Crystal & Symmetry & Functional & Result \\
\hline
Ni-Sn compound Ni5Sn7 & I4mm, tetragonal & r2SCAN & Ni 3d projected DOS at the Fermi level (states/eV per Ni atom) 0.37; Sn 5s projected DOS at the Fermi level (states/eV per Sn atom) 0.081; Sn 5p projected DOS at the Fermi level (states/eV per Sn atom) 0.22 \\
Ca-Mg-Ir compound Ca4Mg3Ir2 & C2/m, monoclinic & r2SCAN & Ir 5d orbital occupancy per atom 8.9; band center ε_5d − EF of occupied Ir states -1.95 eV \\
Yb2MnSe4 & Fd-3m & r2SCAN+rVV10 & shortest Mn–Se bond length 2.52 Å; shortest Yb–Se bond length 2.82 Å \\
Nb-Ni-Zn compound Nb2NiZn & P4/mmm, tetragonal & r2SCAN & calculated energy gap 0.0 eV \\
lanthanum magnesium nickel oxide La2MgNiO6 & C2/m, monoclinic & r2SCAN+U & shortest Ni–O bond length 1.87 Å; shortest Mg–O bond length 2.02 Å; shortest La–O bond length 2.44 Å \\
La-Ni-Rh compound LaNi3Rh2 & Cmmm, orthorhombic & r2SCAN & zz component of the La electric-field-gradient tensor in its principal axis system 7.76 ×10²¹ V/m²; EFG asymmetry parameter η at the La site 0.49; modulus of the lanthanum nuclear quadrupole coupling e²Qq/h 38.7 MHz; highest ν_NQR(La) 8.08 MHz; zz component of the Rh electric-field-gradient tensor in its principal axis system -5.69 ×10²¹ V/m²; EFG asymmetry parameter η at the Rh site 0.21 \\
C14H8CuF4O5 & P-1, triclinic & HSE06 & largest sphere-integrated Cu moment magnitude 0.75 μB \\
La2Pt3AgZn4 & P-4m2 & r2SCAN & ρλ along the worst axis 24.7 ×10⁻¹⁶ Ω m² \\
RbCoAsF6 & P1 & r2SCAN+U & VBM offset between the two spin channels 0.73 eV; onset of opposite-spin states above the bottom of the conduction band 0.79 eV \\
titanium chromium silicide Ti4CrSi3 & I4/mcm, tetragonal & r2SCAN & modulus of the chromium nuclear quadrupole coupling e²Qq/h 8.14 MHz; highest ν_NQR(Cr) 4.09 MHz \\
Li2CrVO4 & P2/m & r2SCAN+U & magnetization 0.16 T \\
Cs5Br4F & I4, tetragonal & r2SCAN+rVV10 & average Cs Bader charge 0.84 e; average Br Bader charge -0.83 e; average F Bader charge -0.89 e \\